Simulation summary

r²SCAN predicts that a H interstitial adjacent to B substituting for In in zincblende indium monophosphide (q = +1, C3v) has a d(H–P) at the defect (64-atom host supercell, 1 k-point) of 1.415 Å, a B–P separation averaged over 3 neighbours of the defect's boron atom (64-site supercell, single-k-point sampling) of 1.971 Å and a net spin magnetic moment of 0 μ_B.